First-principles data

## GaN(101̄0) with all top-layer Ga and N atoms singly terminated by OH and H, respectively, etch step *NH + HI(g) → I (on 1 Ga) + *NH-H (HI splitting its H-I bond), lateral cell size: 0.99 nm²
r²SCAN+rVV10 results
length of the new N-H bond in the product: 1.02 Å